First-principles data

OsP₂(010) [Pnnm] grown on Ga₄GeO₈(201̄) [C2/m] was studied in r2SCAN+rVV10, where its work of separation W_sep equals 0.64 J/m², its shortest distance across the interface equals 1.72 Å and its interfacial dipole equals -0.22 eV. Within a dielectric-dependent hybrid+SOC, BiAlO3/LaAlO3 on LaAlO3(001) is found to have a valence band offset of BiAlO₃ with respect to LaAlO₃ of 0.998 eV, a computed band gap of BiAlO₃ of 2.917 eV and a computed band gap of LaAlO₃ of 5.680 eV.